DFT results

Within transition-state theory on HSE06-D3(BJ)//r2SCAN+rVV10, TiI4 adsorbed on methylated a-SiO₂ (SiOCH model) with 2.8 Si-CH₃ and 1.4 OH per nm² (1.45 nm² cell) (remark: not checked against measurements; one patch of a glass that a learned potential made; the slab may have a lower form) is found to have a Arrhenius activation energy of molecular desorption (250 °C) of 0.80 eV, a log10 of the rate constant of molecular desorption in s⁻¹ (150 °C) of 7.7, a log10 of the rate constant of molecular desorption in s⁻¹ (250 °C) of 9.6, a log10 of the rate constant of molecular desorption in s⁻¹ (350 °C) of 10.8 and a log10 of the rate constant of molecular desorption in s⁻¹ (450 °C) of 11.7.